O at the Σ7 (111) twist grain boundary in fcc Cu (interstitial occupancy, solute areal density of 0.86×10¹⁴ cm⁻²) was studied in LAK + Landauer transport (remark: the same calculation in r2SCAN missed its lab check on pure metals' clean boundaries; the solute changed the boundary's structure; may not be converged), where its added area-specific resistance vs. the undoped boundary equals 0.077 fΩ m², its Sharvin-corrected specific resistance equals 0.182 fΩ m², its 1 − T̄ (T̄ = mean electron transmission probability) equals 16.8 % and its specific Landauer conductance (per unit area) equals 0.9274 ×10¹⁵ S/m². the Σ3 (112) symmetric tilt grain boundary about the [1-10] axis in CsCl-type NiAl, with Ni substituting for Al (solute coverage 1.24 atoms/nm²) was studied in PBEsol + Landauer transport (remark: the same calculation in r2SCAN missed its lab check on pure metals' clean boundaries; may not be converged), where its added area-specific resistance vs. the undoped boundary equals 0.060 fΩ m², its Sharvin-corrected specific resistance equals 0.340 fΩ m², its 1 − T̄ (T̄ = mean electron transmission probability) equals 26.4 % and its specific Landauer conductance (per unit area) equals 0.7742 ×10¹⁵ S/m². Within r2SCAN + Landauer transport, P solute at the bcc Mo Σ3 (110) twist boundary (occupying Mo lattice sites, 2.37 solutes per nm²) (remark: this method missed its lab check on pure metals' clean boundaries; the solute changed the boundary's structure; may not be converged) is found to have an added area-specific resistance vs. the undoped boundary of 0.179 fΩ m², a Sharvin-corrected specific resistance of 0.939 fΩ m², a 1 − T̄ (T̄ = mean electron transmission probability) of 52.0 % and a specific Landauer conductance (per unit area) of 0.5545 ×10¹⁵ S/m². P substituting for Ru at the Σ3 (112)[1-10] symmetric tilt grain boundary in CsCl-type RuAl (1.15 solute atoms per nm²) was studied in LAK + Landauer transport (remark: the same calculation in r2SCAN missed its lab check on pure metals' clean boundaries; may not be converged), where its added area-specific resistance vs. the undoped boundary equals 0.381 fΩ m², its Sharvin-corrected specific resistance equals 1.08 fΩ m², its 1 − T̄ (T̄ = mean electron transmission probability) equals 59.5 % and its specific Landauer conductance (per unit area) equals 0.5520 ×10¹⁵ S/m².